Within HSE06@PBE, an ultrathin sheet of WMoS₄ (No. 8) (number of layers: 1) is found to have a theoretical minimum direct band gap of 2.440 eV. In experiments on bulk Mo0.5W0.5S2 (alloy, P63/mmc), the smallest direct gap is 1.86 eV (300 K, A exciton transition energy, exciton binding not added).